First-principles data

| Compound | Case | Method | Remark | Result |
|---|---|---|---|---|
| HfO2 in the polar orthorhombic Pca2_1 structure with S substituted on 6.25% of the anion sites | stress-free conditions, Hf32O60S4 computational cell, concerted polarization reversal of the whole cell via the tetragonal state | r²SCAN+rVV10 | not checked against measurements; the tetragonal structure is distorted | energy barrier to polarisation reversal, ΔE_b 121.8 meV per formula unit; energy difference between the reversed and initial states at fixed dopant positions 0.0 meV per formula unit; spontaneous polarization P_s (half the switched charge along c) 64.0 μC/cm² |
| amorphous In-Zn oxide (In:Zn = 2:1) | In atom (bonded to 6 O at 2.07 to 2.34 Å), defect-free, quenched sample 6 | r²SCAN with semicore states | such values missed their lab check, which had only other elements; a learned potential made the glass | ¹¹⁵In C_Q -259 MHz |